DFT results

Compound	Symmetry	Case	Theory	Remark	Result	experiment
Pb2ZrTiO6	Pmm2	-1% biaxial strain in the (001) plane	DFT-PBEsol	-	mean atomic volume 14 Å³/atom	-
ordered Hf<sub>0.5</sub>Zr<sub>0.5</sub>GeO<sub>4</sub>	I-4	-	DFT-PBE	-	mean atomic volume 11 Å³/atom	-
Sb<sub>4</sub>As<sub>3</sub>I<sub>3</sub>	C2/m	(001) in-plane biaxial strain of +2%	PBE+D3(BJ)	-	density of states N(E) averaged over approximately E<sub>F</sub> ± 0.2 eV 0.436 states/eV per atom; E<sub>strained</sub> − E<sub>unstrained</sub> 3.828 meV per atom; average in-plane stress (tensile positive) 1.076 GPa	-
In<sub>2</sub>GaN<sub>3</sub>	Cm	uniaxial strain ∥ [001]: -1.2%	DFT-PBE	-	E<sub>strained</sub> − E<sub>unstrained</sub> 1.021 meV per atom; uniaxial tensile stress (negative in compression) -1.883 GPa	-
Ni	Fm-3m	-	RPBE	-	magnetization M 0.7 Bohr magnetons per atom	saturation moment per atom = 0.6 μB (bulk)
ZrSnGe<sub>3</sub>SiN<sub>8</sub>	Pm	-	optB88-vdW	doubtful	orientationally averaged effective hole mass (harmonic average) 1.495 m_0	-
InPbSi	P63/mmc	at 0.5 GPa	DFT-PBE	-	density of states N(E) averaged over approximately E<sub>F</sub> ± 0.2 eV 0.456 states/eV per atom	-
TiSiO<sub>4</sub>	Cmmm	-	DFT-PBEsol	-	longest center-to-vertex distance in the O coordination polyhedron 1.993 Å	-